Calculated properties

r²SCAN run on (001) Ca3Ni2In3 surface [C2/m], no spin finished: surface energy γ = 0.9 J m-2
r²SCAN run on (011) NiPd3Si4 surface [P21/m], no spin finished: surface energy γ = 1.4 J m-2
r²SCAN run on (101) double perovskite Sr2CuTeO6 surface finished: surface energy γ = 1.0 J m-2
r²SCAN run on (041) Tb3Pt2Si3 surface [Cmcm] (remark: perhaps lowered by a distortion) finished: surface energy γ = 1.3 J m-2
r²SCAN run on (11-1) NiCu4Al5 surface [C2/m], no spin finished: surface energy γ = 1.7 J m-2
r²SCAN run on (10-11) Sr3Pd7B2 surface [R-3m] finished: surface energy γ = 1.1 J m-2
r2SCAN+rVV10 run on (101) Cu2ZnSiTe2S2 surface [Fmm2] finished: surface energy γ = 0.5 J m-2
r²SCAN run on Ag2HgGeTe2S2 [C2], (110) surface finished: surface energy γ = 0.2 J m-2
r2SCAN+U run on (10-10) CaCoOS surface [P63mc] finished: surface energy γ = 0.8 J m-2
r²SCAN run on (001) ordered SnTe0.75S0.25 surface [Pmn21] finished: surface energy γ = 0.2 J m-2
r²SCAN run on (112) YAgSb2 surface [P4/nmm] finished: surface energy γ = 0.7 J m-2
r²SCAN run on (100) MnCo7Pd24 surface [Pm-3m] finished: surface energy γ = 1.7 J m-2
r²SCAN run on KTP-type RbSnO(AsO4), (201) surface finished: surface energy γ = 0.9 J m-2
r²SCAN run on (110) Li3VO4 surface [Pmn21] finished: surface energy γ = 0.5 J m-2
r²SCAN run on Cu2HgSnSe2S2 [C2], (111) surface finished: surface energy γ = 0.4 J m-2
r²SCAN run on Ta5GaSn2 [I4/mcm], (211) surface finished: surface energy γ = 2.1 J m-2